triclinic Hf3Ta2NbC6 in P-1, #2, neutral C_i, 24-atom cell, from the pure elements
functional: r2SCAN+rVV10
formation energy: 4.7 eV

LaRu2SiAs in I4mm, (100) surface, 10.5 Å film
functional: HSE06
remark: doubtful: it includes the strain energy of another functional's geometry
surface energy: 1.9 J/m2

wurtzite-stannite copper zinc silicon sulfide, Re_Si, 1 in 4
functional: HSE06
lattice constant a: 7.408 Å
lattice constant b: 6.487 Å
lattice constant c: 6.169 Å
mean distance from the doped site to its 4 nearest neighbours: 2.249 Å
change in volume per atom: 1.109 %

trigonal Hf2ZrTiS8 in P3m1, #156, neutral Zr_Hf (site 1 of 2), 36-atom cell
functional: AK13
calculated widest gap near the Fermi level: 0.908 eV
calculated gap between filled and empty levels: 0.908 eV